DFT results

[r2SCAN] ScPb2NbO6 (#38), neutral V_{Pb}, 30-atom cell, μi = μi(pure element): defect formation energy = 5.09 eV
[MACE-MPA-0 (machine-learned potential)] V4C3N (#221), neutral Vac_{C}, 32-atom cell, μi = μi(pure element): defect formation energy = -0.99 eV
[PET-OMAD-S (machine-learned potential)] GeSi9 (Cm), neutral Si vacancy (site 5 of 9), 30-atom cell, Si-rich: defect formation energy = 3.05 eV
[r2SCAN] TaNb2P3 (Cm), neutral Ta vacancy (site 1 of 2), 36-atom cell, from the pure elements (remark: doubtful: it includes the strain energy of another functional's geometry): defect formation energy = 4.20 eV
[r2SCAN] Al3PAs2 (#156), neutral V_{P}, 24-atom cell, μi = μi(pure element): defect formation energy = 4.48 eV
[PET-OMat-S+D3(BJ) (machine-learned potential)] ordered Y3Al0.5Ga0.5C (#225), neutral V_{Y}, 30-atom cell, μi = μi(pure element): defect formation energy = 3.97 eV
[optB88-vdW] ordered W0.5Mo0.5Te2 (#187), neutral Mo_{Te} (next to 3 W), 24-atom cell, μi = μi(pure element) (remark: doubtful: it includes the strain energy of another functional's geometry): defect formation energy = 3.36 eV
[PBE] ordered Hf0.25Zr0.25Ti0.5O2 (#25), neutral Zr_{i}, 24-atom cell, μi = μi(pure element): defect formation energy = 1.70 eV
[PET-OMAD-S (machine-learned potential)] MgZn2S2Se (#156), neutral Se_{Mg}, +1.5% biaxial strain in the (0001) plane of the ordered structure, 24-atom supercell, referenced to the pure elements: defect formation energy = 4.46 eV
[LDA] ordered Si0.5Ge0.5 (#8), neutral V_{Si} (site 4 of 5), Ge-rich limit, 30-atom supercell (remark: doubtful: it includes the strain energy of another functional's geometry): defect formation energy = 3.17 eV
[PET-OMAD-S (machine-learned potential)] Hf3ZrTi2N6 (#10), neutral C_{i}, 24-atom cell, μi = μi(pure element): defect formation energy = 4.36 eV
[PBE] GeGa2Te4, neutral Te vacancy (next to 6 Ga) in a sheet, 28-atom cell, from the pure elements (remark: doubtful: it includes the strain energy of another functional's geometry): defect formation energy = 0.68 eV
[PBE+D3(BJ)] VW2NbS8 (Pmm2), neutral S vacancy (site 3 of 4), 24-atom cell, from the pure elements: defect formation energy = 3.65 eV
[PBE] RuNiGe4 (R-3m), neutral Ni vacancy, 24-atom cell, from the pure elements: defect formation energy = 1.37 eV
[PBE] C14 Laves phase ZrRe2, neutral V_{Re} (site 2 of 2), Zr-rich limit, 36-atom supercell: defect formation energy = 2.57 eV
[r2SCAN] ordered Sn0.25Ge0.75 (#1), neutral Ge_{Sn} (next to 3 Ge and 1 Sn), Sn-rich limit, 24-atom supercell: defect formation energy = -0.25 eV
[PBE] ordered Mg0.5Zn0.5SnO3 (#146), neutral V_{Zn}, 40-atom cell, μi = μi(pure element) (remark: doubtful: it includes the strain energy of another functional's geometry): defect formation energy = 6.55 eV
[PBEsol] TaAsO5 (P4/nmm), neutral Ta vacancy, 28-atom cell, from the pure elements (remark: doubtful: it includes the strain energy of another functional's geometry): defect formation energy = 18.96 eV
[rVV10] Au, neutral N_{i}, 27-atom cell, μi = μi(pure element) (remark: doubtful: it includes the strain energy of another functional's geometry): defect formation energy = 4.27 eV
[r2SCAN] Ni2Al5 (#194), neutral N_{i}, Ni-rich limit, 28-atom supercell (remark: doubtful): defect formation energy = -0.51 eV
[PBEsol] ordered Hf0.5Zr0.5O2 (#31), neutral V_{Zr}, 24-atom cell, μi = μi(pure element): defect formation energy = 17.28 eV
[PET-MAD-S 1.6 (machine-learned potential)] In2Al5AsSb6 (#1), neutral In_{i}, 28-atom cell, μi = μi(pure element): defect formation energy = 1.73 eV
[PET-MAD-S 1.6 (machine-learned potential)] SrCuSb (#194), neutral Sb_{Cu}, 24-atom cell, μi = μi(pure element): defect formation energy = 1.16 eV
[r²SCAN+rVV10] VSeS (#187), neutral Vac_{Se} (site 2 of 2), 36-atom cell, μi = μi(pure element) (remark: doubtful: it includes the strain energy of another functional's geometry): defect formation energy = 1.56 eV